When KCaGeCl5 [C2/c] is calculated with r²SCAN+rVV10, the absolute value of the nuclear quadrupole coupling constant of calcium is 2.23 MHz, the highest pure quadrupole resonance frequency of calcium is 0.465 MHz, the principal component of the electric field gradient at the germanium site is -5.21 ×10²¹ V/m², the η of the EFG at Ge is 0.05, the absolute value of the nuclear quadrupole coupling constant of germanium is 24.7 MHz and the highest pure quadrupole resonance frequency of germanium is 4.12 MHz. We ran r2SCAN meta-GGA on Li2CaSi [Pmmn] and found that its absolute value of the nuclear quadrupole coupling constant of calcium is 1.35 MHz, its highest pure quadrupole resonance frequency of calcium is 0.285 MHz, its principal component of the electric field gradient at the silicon site is 0.92 ×10²¹ V/m² and its η of the EFG at Si is 0.63. When BaNiRhSb$_{2}$ [#119] is calculated with r2SCAN meta-GGA, the absolute value of the nuclear quadrupole coupling constant of antimony is 210 MHz and the highest pure quadrupole resonance frequency of antimony is 62.6 MHz. When Sc$_{2}$NiPd [#123] is calculated with r2SCAN meta-GGA, the absolute value of the nuclear quadrupole coupling constant of nickel is 2.09 MHz, the highest pure quadrupole resonance frequency of nickel is 1.04 MHz, the principal component of the electric field gradient at the palladium site is 1.41 ×10²¹ V/m², the η of the EFG at Pd is 0.00, the absolute value of the nuclear quadrupole coupling constant of palladium is 22.5 MHz and the highest pure quadrupole resonance frequency of palladium is 6.75 MHz.